First-principles data

1. bare, unpassivated NiSi(010) (space group No. 62, Pnma setting, b shortest), surface Ni atom (bonded to 4 Si, and to C of the adsorbate; 0.3 Å above the adsorbate-free surface's top heavy atom; one of 2 alike) beside intact adsorbed dicobalt hexacarbonyl tert-butylacetylene, coverage 0.44 per nm²: RPBE ΔSCF on r²SCAN+rVV10 geometries (remark: its lab check passed, but had no case like this; the thin slab distorts; the surface is metastable, as it has a lower form; partly dissociated, with a bond stretched by over 18%; its calibration, in a metal, may not carry over; a bond of the surface opens) Ni 2p3/2 core-level binding energy (CLBE, Fermi-level reference, aligned to one measured peak) 853.22 eV